Calculations on P42/nmc tetragonal HfO₂ containing 3.12% strontium and 3.12% molybdenum on the metal sites (stress-free, one quasi-random Hf30SrMoO64 cell) with r2SCAN+rVV10 (remark: the tetragonal cell is distorted, and is tetragonal only on average) yield an ECN(Sr) of 7.8, a mean interatomic distance from Sr to its bonded neighbors of 2.428 angstrom, an ECN(Hf) of 6.5, a mean interatomic distance from Hf to its bonded neighbors of 2.131 angstrom, an ECN(Mo) of 4.0 and a mean interatomic distance from Mo to its bonded neighbors of 1.798 angstrom.
Calculations on perovskite SrHfO3 with 2 Nd for Sr and 1 Sr vacancy in 8 formula units (lowest arrangement found, stress-free, space group Pm) with r2SCAN+rVV10 (remark: not checked against measurements) yield an effective co-ordination number of strontium of 7.9, a maximum atomic displacement of Sr relative to its ideal position of 0.23 angstrom, a ⟨Hf–X⟩ bond length of 2.076 angstrom, a shortest Hf–ligand distance of 2.016 angstrom, an effective co-ordination number of hafnium of 6 and a maximum atomic displacement of Hf relative to its ideal position of 0.08 angstrom.